r²SCAN+rVV10 run on acetic acid adsorbed on AlN(10-10), with one OH on each top Al and one H on each top N, coverage 1.08 per nm², intact (remark: the surface is metastable, as it has a lower form) finished: shortest hydrogen bond (O-H···O, from the adsorbate's H to the acceptor) = 1.59 Å, largest change in O-H bond length on adsorption = 0.050 Å, largest change in C-O bond length on adsorption = -0.043 Å, largest change in C-H bond length on adsorption = 0.008 Å